r2SCAN+rVV10 predicts that Si-substituted ZrO2 (monoclinic, P21/c) with a Si cation fraction of 6.25% (clamped to the polar phase's (111) plane at +2% biaxial strain, in its own lowest orientation, one quasi-random Zr30Si2O64 cell) has a density of 5.830 g/cm³ and an effective polar phonon frequency of 344 cm-1. DLPNO-CCSD(T)/CBS//B3LYP-D4 plus ωB97M-V/SMD solvation with no outer waters and a literature proton hydration energy predicts that the aqueous equilibrium [CoF2(H2O)4]⁺ ⇌ [CoF2(OH)(H2O)3] + H⁺ (remark: the same calculation in ωB97M-V/SMD missed its lab check; the method's mean absolute error on like measurements is 4.4 log units; a closed shell was kept, though an open one is lower) has a pKa at 25 °C of 1.8. r2SCAN predicts that Al on Hf's site in a stack of amorphous HfO2 between TaN(001) electrodes (2.4 Å from the electrode's outer plane at interface 1, at a site bonded to 1 N + 6 O, 8.0×10¹³ per cm²) (remark: one site in one model; includes another atom's leaving its site; includes a wider rearrangement of the stack; not checked against measurements) has a formation energy at the electrode's Fermi level (against fcc Al and hcp Hf) of 0.52 eV. PBE0-D3(BJ)//ωB97X-D3(BJ) predicts that the gas-phase ion-pair formation e⁻ + MoCl2(NCMe)2 → MoCl(NCMe)2⁺ + Cl⁻ + e⁻ (NCMe: acetonitrile) (remark: not checked against measurements) has a thermochemical threshold energy at 0 K of 6.08 eV. r2SCAN + T-matrix and Boltzmann transport predicts that antimony replacing gallium (Sb_Ga) in ZnInGaO4 (space group #160) (ordered model, charge +2, no free-carrier scattering, 1e20 defects/cm³, averaged over directions) (remark: this method missed its lab check on dopants that give free carriers; the defect's scattering is probably a little low; the real, disordered material conducts heat much less well) has a lattice thermal conductivity at 200 K of 36.0 W/(m K), a lattice thermal conductivity at 400 K of 15.7 W/(m K) and a lattice thermal conductivity at 600 K of 10.2 W/(m K). r2SCAN+rVV10 on rescaled PBEsol geometries predicts that the step along [1-10] on the (110) surface of W (space group Im-3m) (unreconstructed, one layer high) (remark: this method missed its lab check) has a ratio of step energies (this one's per length to that of the step along [1-11]) of 1.15 and a step formation energy per length (extrapolated to an isolated step from terraces 4.7 to 14.2 Å wide) of 248.8 meV/Å. HSE06 gives cobalt replacing aluminum (Co_Al) in α-Al2O3 (space group #167) (in its lowest form at each charge) (remark: the supercell may bias an open shell's anisotropy; not checked against measurements) a slope of the formation energy with tensile biaxial strain in the (001) plane (charge -1, Fermi level at the valence band top) of -242 meV/% and a slope of the formation energy with tensile strain under uniaxial stress along [100] (charge -1, Fermi level at the valence band top) of -85 meV/%. r2SCAN with spin–orbit coupling + Boltzmann transport with a constant mean free path predicts that LiRh2Ge (space group #225) (r2SCAN structure) (remark: the same calculation in r2SCAN missed its lab check) has an apparent carrier density from the size of the mean Hall coefficient at 295 K of 2.08 ×10²² cm⁻³ and a Hall mobility at 295 K per nm of mean free path of 2.71 cm²/(V s). HSE06 on r2SCAN geometries predicts that an O atom (bonded to 2 In and 1 Ga; 3.38 Å from the defect) at interstitial H (charge -1; as a hydroxyl; nearest metals In at 2.7 Å, In at 2.7 Å, Ga at 2.9 Å, In at 3.0 Å and In at 3.0 Å) in amorphous In-Ga oxide (In:Ga = 1:1) (remark: such values missed their lab check; a learned potential made the glass; metals trap two of the electrons, and in HSE06 such forms are almost never as stable as charge +1) has a quadrupole coupling C_Q of ¹⁷O of 4.47 MHz. optB88-vdW//rev-vdW-DF2 predicts that the CHC(O)O/Ru(10-11) adsorption system (remark: the same calculation in rev-vdW-DF2 missed its lab check) has a formation energy (against CH4(g), H2O(g) and H2(g)) of 1.97 eV. ωB97M-V//ωB97X-D3(BJ) gives gaseous WSCl3 (name: trichlorosulfidotungsten) (remark: not checked against measurements) a vertical ionization energy of 8.15 eV, an adiabatic ionization energy of 7.82 eV, a vertical electron affinity of 2.32 eV, an adiabatic electron affinity of 2.63 eV and an anion vertical detachment energy of 2.88 eV. HSE06 ΔSCF on r2SCAN geometries predicts that an In atom (with a share of the trapped electrons; neighbours O at 2.19, 2.24, 2.25 and 2.55 Å; nearest metal Ga at 2.64 Å; 3.01 Å from the defect) at interstitial H (charge -1; as a hydroxyl; nearest metals Ga at 2.5 Å, In at 2.5 Å, Ga at 2.5 Å, Ga at 2.8 Å and In at 2.9 Å) in amorphous In-Ga oxide (In:Ga = 1:5) (remark: not checked against measurements; a learned potential made the glass; metals trap two of the electrons, and in HSE06 such forms are almost never as stable as charge +1; without the cell's charged background, about 0.2 eV higher per unit of positive charge) has a core-level In 3d binding-energy shift (relative to its element's mean in the defect-free film) of -0.51 eV.